First-principles data

Compound; Space group; Functional; Magnetic moment per atom [μ_B/atom]
V₆Mo₅Rh; Immm; r2SCAN; 0.00
Zn2VN3; Cmc21; r²SCAN+rVV10; 0.00